Calculated properties

When a C atom (bonded to H and 2 C, and to 3 Mo of the surface; one of 2 alike) of intact adsorbed (benzene)(1,3-cyclohexadiene)ruthenium on pristine Mo(110) (coverage 0.89 × 10¹⁴ cm⁻²) is calculated with r²SCAN+rVV10 (remark: partly dissociated, with a bond stretched by over 18%), the bond length C-H is 1.12 Å, the shortest bond length C-C is 1.48 Å, the longest bond length C-C is 1.51 Å, the shortest bond length C-Mo (to the surface) is 2.46 Å, the longest bond length C-Mo (to the surface) is 2.50 Å and the height above the adsorbate-free surface's top heavy atom is 1.9 Å.